First-principles data

Task: estimate the r²SCAN result for CuTi3 (Pm-3n) (at the lattice parameters of Ti3Pd).
Answer: mean distance to the nearest neighbour 2.595 Å and mean distance from the Cu site to its 12 nearest neighbours 2.818 Å

Task: estimate the r²SCAN result for cubic antiperovskite AuCa3N (ε = +2.4% along [001], all other strain components zero).
Answer: mean distance to the nearest neighbour 2.614 Å, shortest distance from Ca to its first shell of neighbours 2.403 Å and longest distance from Ca to its first shell of neighbours 2.461 Å

Q: What does r²SCAN give for Mo4WRu (P4/mmm) (on the lattice of Ta4WRu)?
A: The mean distance to the nearest neighbour is 2.776 Å and the mean distance from the Mo site to its 14 nearest neighbours is 2.978 Å.

Q: What does r²SCAN give for rhombohedral CuLaO3 (ε = +2.4% along [0001], all other strain components zero)?
A: The mean distance to the nearest neighbour is 2.064 Å, the shortest distance from Cu to its first shell of neighbours is 1.960 Å and the longest distance from Cu to its first shell of neighbours is 1.960 Å.

Q: What does r²SCAN give for CuAl (P42/mmc) (on the lattice of AgAl)?
A: The mean distance to the nearest neighbour is 2.763 Å and the mean distance from the Cu site to its 12 nearest neighbours is 2.841 Å.

Q: What does r²SCAN give for Ga3BNP3 (Cm) (at the lattice parameters of Ga3BNAs3)?
A: The mean distance to the nearest neighbour is 2.052 Å and the mean distance from the P site to its first shell of neighbours is 2.309 Å.

Q: What does r²SCAN give for VGe2 (I4/mmm) (under +3.6% shear between [001] and [110])?
A: The mean distance to the nearest neighbour is 2.608 Å, the shortest distance from V to its first shell of neighbours is 2.608 Å and the longest distance from V to its first shell of neighbours is 2.774 Å.

Q: What does r²SCAN give for SnCa2F8 (C2/m) (under +1.5% shear between [010] and [001])?
A: The mean distance to the nearest neighbour is 2.065 Å, the shortest distance from Sn to its first shell of neighbours is 1.936 Å and the longest distance from Sn to its first shell of neighbours is 1.992 Å.

Q: What does HSE06+D3 give for O1-NiO2 (P-3m1) (+4.5% shear strain between [11-20] and [0001])?
A: The mean distance to the nearest neighbour is 1.846 Å, the shortest distance from O to its first shell of neighbours is 1.846 Å and the longest distance from O to its first shell of neighbours is 1.847 Å.

Q: What does HSE06+D3 give for Bi2STeCl2 (P3m1) (ε = +2% along [0001], all other strain components zero)?
A: The mean distance to the nearest neighbour is 2.873 Å, the shortest distance from S to its first shell of neighbours is 2.729 Å and the longest distance from S to its first shell of neighbours is 2.729 Å.

Q: What does r²SCAN give for Cu2Nb (I4/mmm) (at the lattice parameters of NbPt2)?
A: The mean distance to the nearest neighbour is 2.721 Å and the mean distance from the Cu site to its 10 nearest neighbours is 2.783 Å.

Task: estimate the r²SCAN result for TaMoW2 (Fm-3m) (on the lattice of TaNbW2).
Answer: mean distance to the nearest neighbour 2.797 Å and mean distance from the Mo site to its 8 nearest neighbours 2.797 Å

Q: What does r²SCAN give for ZrCdRb2O4 (I-4) (at the lattice parameters of K2CdZrO4)?
A: The mean distance to the nearest neighbour is 2.181 Å and the mean distance from the Rb site to its 4 nearest neighbours is 2.756 Å.

Task: estimate the r²SCAN result for BaC2 (C2/m) (on the lattice of CaC2).
Answer: mean distance to the nearest neighbour 1.672 Å

Task: estimate the r²SCAN result for PtTa3N (Pm-3m) (at the lattice parameters of V3PtN).
Answer: mean distance to the nearest neighbour 2.117 Å and mean distance from the Ta site to its 2 nearest neighbours 1.955 Å

Q: What does r²SCAN give for NbTiSiC (P-6m2) (at the lattice parameters of TiNbGaC)?
A: The mean distance to the nearest neighbour is 2.316 Å and the mean distance from the Si site to its 12 nearest neighbours is 2.933 Å.

Task: estimate the r²SCAN result for SrGeAs2O8 (C2/m) (on the lattice of SrGeP2O8).
Answer: mean distance to the nearest neighbour 1.757 Å

Q: What does r²SCAN give for SrPdGa3 (I4mm) (on the lattice of SrPdAl3)?
A: The mean distance to the nearest neighbour is 2.710 Å and the mean distance from the Ga site to its first shell of neighbours is 2.809 Å.

Task: estimate the r²SCAN result for RuNaF6 (R-3) (+1% (0001) biaxial strain, out-of-plane dimension fixed).
Answer: mean distance to the nearest neighbour 1.920 Å, shortest distance from Ru to its first shell of neighbours 1.867 Å and longest distance from Ru to its first shell of neighbours 1.867 Å

Q: What does r²SCAN give for VLaO4 (P2/c) (at the lattice parameters of LaTaO4)?
A: The mean distance to the nearest neighbour is 1.863 Å and the mean distance from the V site to its 6 nearest neighbours is 2.059 Å.

Task: estimate the HSE result for BiIn2Ni4Ti4Sb (I-4) (-1.5% (001) biaxial strain, out-of-plane dimension fixed).
Answer: mean distance to the nearest neighbour 2.513 Å, shortest distance from Ti to its first shell of neighbours 2.486 Å and longest distance from Ti to its first shell of neighbours 3.032 Å

Q: What does r²SCAN give for SnCd3Te4 (R-3m) (at the lattice parameters of Pb3SnTe4)?
A: The mean distance to the nearest neighbour is 3.225 Å and the mean distance from the Cd site to its 6 nearest neighbours is 3.229 Å.

Task: estimate the r²SCAN result for ZnLiCsF6 (P312) (at the lattice parameters of CsLiHgF6).
Answer: mean distance to the nearest neighbour 2.051 Å and mean distance from the Zn site to its 6 nearest neighbours 1.901 Å

Task: estimate the GGA-PBEsol result for HgCdMg2Se4 (Pm) (at the lattice parameters of Mg2CdHgTe4).
Answer: mean distance to the nearest neighbour 2.670 Å and mean distance from the Se site to its 4 nearest neighbours 2.715 Å

Q: What does r²SCAN give for PdSrH6 (R-3m) (ε = -2.25% along [0001], all other strain components zero)?
A: The mean distance to the nearest neighbour is 1.747 Å, the shortest distance from H to its first shell of neighbours is 1.616 Å and the longest distance from H to its first shell of neighbours is 1.616 Å.

Q: What does HSE give for SiGe (Amm2) (+1.5% shear strain between [100] and [001])?
A: The mean distance to the nearest neighbour is 2.390 Å, the shortest distance from Si to its first shell of neighbours is 2.378 Å and the longest distance from Si to its first shell of neighbours is 2.413 Å.

Task: estimate the r²SCAN result for Sb2GaN2As (P3m1) (at the lattice parameters of In2GaN2As).
Answer: mean distance to the nearest neighbour 2.148 Å and mean distance from the Sb site to its first shell of neighbours 2.193 Å

Q: What does r²SCAN give for InGaBaS4 (P4/nbm) (at the lattice parameters of SrGaInS4)?
A: The mean distance to the nearest neighbour is 2.457 Å and the mean distance from the Ba site to its 8 nearest neighbours is 3.241 Å.

Q: What does r²SCAN give for LaAlSe2 (P21) (on the lattice of LaGaSe2)?
A: The mean distance to the nearest neighbour is 2.650 Å and the mean distance from the Al site to its 7 nearest neighbours is 3.020 Å.

Task: estimate the r²SCAN result for TaVP2 (Imm2) (at the lattice parameters of VMoP2).
Answer: mean distance to the nearest neighbour 2.395 Å and mean distance from the Ta site to its 6 nearest neighbours 2.467 Å

Task: estimate the HSE result for LaTaO4 (I41/a) (+3.6% biaxial strain in the (001) plane, other dimensions held).
Answer: mean distance to the nearest neighbour 1.983 Å, shortest distance from Ta to its first shell of neighbours 1.875 Å and longest distance from Ta to its first shell of neighbours 1.875 Å

Q: What does HSE give for Cd2Pb2SeS3 (C2) (on the lattice of Cd2Hg2SeS3)?
A: The mean distance to the nearest neighbour is 2.534 Å and the mean distance from the Pb site to its 4 nearest neighbours is 2.803 Å.